{"formula": "B20 cobalt monosilicide", "sg": "No. 198", "case": "(100) surface plane, NSP calculation", "xc": "PBEsol", "surface energy [J/m2]": 2.26}
{"formula": "Mg4Nb2O9", "sg": "P-3c1", "case": "(0001) surface", "xc": "r2SCAN", "surface energy [J/m2]": 1.21}
{"formula": "full-Heusler Pd2MnGe", "xc": "r2SCAN", "calculated band-gap energy [eV]": 0.00}
{"formula": "Ag13Zn2", "sg": "No. 2", "xc": "r2SCAN", "G [GPa]": 20, "E [GPa]": 56}